Ag2GaBS4 (I-4) | PET-OMAD-S (machine-learned potential) | Voigt–Reuss–Hill shear modulus: 22.10 GPa | E_Hill: 60.84 GPa | c11: 111.9 GPa | c12: 73.12 GPa | c13: 69.75 GPa | c33: 95.00 GPa
tetragonal Cu2 Mo1 Ni1 (P4/mmm) | DFT (LDA) | density of electronic states g(E) within roughly 0.2 eV on either side of the Fermi level: 1.526 states/eV per atom | mean carrier speed at the Fermi energy: 2.415 10⁵ m/s
trigonal Cd1 Te6 Zn5 (P31m) | DFT-PBEsol | hole conductivity effective mass (directional harmonic mean): 0.213 m₀ | Voigt–Reuss–Hill shear modulus: 21.51 GPa | E_Hill: 56.18 GPa | ω_max(Γ) of the simulation cell: 187.3 1/cm | E_mix (ref. ZnTe and CdTe, both P63mc): 3.536 meV per atom | Poisson's ratio (Hill): 0.306
monoclinic Ge4 Pb1 S2 Sn1 Te4 (Cm) | PET-OMAD-S (machine-learned potential) | volume per atom: 26 Å³/atom